* SrCaO4 in C2/m, (010) surface, 7.1 Å film: r²SCAN γ_surf 0.72 J/m²
* Cu8Se in I4/mmm, (100) surface, 7.8 Å film: LDA (remark: doubtful: it includes the strain energy of another functional's geometry) γ_surf 1.88 J/m²
* SnTa5(010) slab in Cmmm, d_slab = 20.5 Å: r²SCAN γ_surf 3.12 J/m²
* Fe5B2(100) slab in Cmmm, d_slab = 4.3 Å: AM05 (remark: doubtful: it includes the strain energy of another functional's geometry) γ_surf 3.44 J/m²